Computed values

NaHgAs [Pnma] was studied in DFT (r2SCAN), where its volume equals 23.1 Å³/atom.
Within DFT (r2SCAN), orthorhombic Ga<sub>2</sub>Mn<sub>9</sub>Ti<sub>6</sub>Si [C222<sub>1</sub>, #20] is found to have a volume of 14.5 Å³/atom.
orthorhombic MgB<sub>2</sub>C<sub>2</sub> [Cmce, #64] was studied in DFT (r2SCAN), where its volume equals 9.5 Å³/atom.
monoclinic NbSbSe<sub>4</sub> [P2<sub>1</sub>/m, #11] was studied in r2SCAN+rVV10, where its volume equals 25.3 Å³/atom.
hexagonal MoMg<sub>3</sub>N<sub>4</sub> [P6<sub>3</sub>mc, #186] was studied in DFT (r2SCAN), where its volume equals 12.8 Å³/atom.
Within DFT (r2SCAN), YBeVO4 [P21/m] is found to have a volume of 10.4 Å³/atom.
orthorhombic BiAu<sub>2</sub>Sr<sub>2</sub>As [Pmma, #51] was studied in r2SCAN+rVV10, where its volume equals 26.9 Å³/atom.
trigonal SnRhRu<sub>2</sub>Mn<sub>2</sub> [P-3m1, #164] was studied in DFT (r2SCAN), where its volume equals 14.6 Å³/atom.